DFT results

Formula & Symmetry & Case & experimental value & Theory & Result \\
\hline
Rb2S & - & (111) film, about 9 Å thick, with Na for the outermost Rb & - & HSE06@PBE & calculated minimum direct energy gap 2.707 eV \\
W$_2$S$_3$Se & R3m & - & - & r2SCAN+rVV10 & calculated largest energy gap near the Fermi level 0.933 eV; calculated HOMO-LUMO energy gap ΔE$_{HL}$ 0.933 eV \\
MgHg$_4$Te$_5$ (magnesium mercury telluride) & I$\bar{4}$m2 & (100) surface, 9.2 Å film & - & DFT-PBE & calculated energy gap 1.14 eV \\
InGaO3 & R-3 & - & InGaO3 (β-Ga2O3 type, C2/m): band gap 3.3 eV (approximate) & HSE06@PBE & calculated energy gap 3.03 eV \\
Pt$_2$GeSi & Pmc2$_1$ & Ge$_\text{i}^{0}$ center, 32-atom cell, from the pure elements & - & DFT-r2SCAN & E$_{form}$ 4.08 eV \\
MgAg intermetallic & R$\bar{3}$m & (10$\bar{1}$0) surface, 4.3 Å film & - & EAM (force field) & E$_{surf}$ 0.72 J/m2 \\
TiVSi$_4$ (titanium vanadium silicide) & Amm2 & (010) surface, 7.0 Å film & - & BLYP & density of electronic states g(E) within roughly 0.2 eV on either side of the Fermi level 0.542 states/eV per atom \\
Ge$_7$Si$_5$ & R3 & V$_\text{Si}^{0}$ center (site 5 of 5), 24-atom cell, Ge-rich & - & DFT-r2SCAN & E$_{form}$ 3.01 eV \\